Calculated properties

compound	symmetry	case	functional	remark	result
MoNbSi(001) surface	Pnma	16.1 Å thick	DFT (PBEsol)	-	γ_surf 2.7 J m-2
Sc₄NS	C2/m	-	DFT (PBEsol)	without LO-TO splitting	highest Γ-point phonon frequency 458 cm^-1
ordered AlP₀.₅As₀.₅	Pca2₁	-	sX-LDA	-	electron band mass 0.13 mₑ
ordered Hf₀.₇₅Ti₀.₂₅S₀.₅Se₁.₅	P3m1	neutral Sᵢ defect, relative to the pure elements, supercell of 48 atoms	rVV10	-	defect formation energy 2.3 eV
CuRh₉Mn₂	P4/mmm	neutral Vac_Rh defect (site 3 of 4), periodic cell with 48 atoms	DFT (r2SCAN)	-	D(E) averaged from about 0.4 eV below to about 0.4 eV above E_F 1.240 states/eV per atom; degree of spin polarisation around E_F 32.05 %; maximum local spin moment 3.850 μB
perovskite calcium hafnium oxide	-	neutral Ca_Hf defect, periodic cell with 40 atoms	r²SCAN+D3(BJ)-ATM	-	net magnetic moment of the simulation cell (spin only) 2 μB; maximum local spin moment 0.251 μB
Ta₂Sr₃O₈	R3̄m	-	DFT (r2SCAN)	-	calculated width of the largest electronic gap close to E_F 4.878 eV; calculated gap between the highest occupied and lowest unoccupied levels 4.878 eV
Tc₂P₃(100) surface	C2/m	20.4 Å thick	rVV10	-	vacuum work function 5.3 eV
delafossite copper aluminum dioxide	R3̄m	Pd_Cu defect, on 1 of 16 sublattice sites	AM05	doubtful: the moment doesn't fit the electron count, so bands are partly filled on this k-mesh	net magnetic moment of the simulation cell (spin only) 0.792 μB; maximum local spin moment 0.272 μB
ordered Hf₀.₅Zr₀.₅SeTe	P3̄m1	neutral Hf_Zr defect, periodic cell with 48 atoms	r²SCAN+D3(BJ)	-	average displacement of first-nearest-neighbor atoms away from the defect site -0.020 Å; maximum atomic displacement in the host lattice 0.031 Å
VNbW2O10	P4mm	neutral O vacancy (next to 1 Nb), 28-atom cell	PBEsol+DMFT	-	max. long-lived d moment (PM state) 1.505 μB; highest instantaneous on-site magnetic moment of the d electrons 2.013 μB
TiNbMnRu	P4mm	(110) surface, 10.7 Å film	DFT (PBEsol)	-	D(E) averaged from about 0.2 eV below to about 0.2 eV above E_F 0.768 states/eV per atom